Computed values

## orthorhombic AlZn2PdBa [Imm2, orthorhombic], under 2 GPa
DFT (PBEsol) results
electronic density of states near the Fermi level (within about 0.2 eV): 0.514 states/eV per atom